DFT results

compound; symmetry; method; result
Mg3ZnSe4; R-3m; DFT (PBEsol); bulk modulus 69 GPa
Cu3Ag; I4/mmm; EAM (force field); V/N 13.5 A^3/atom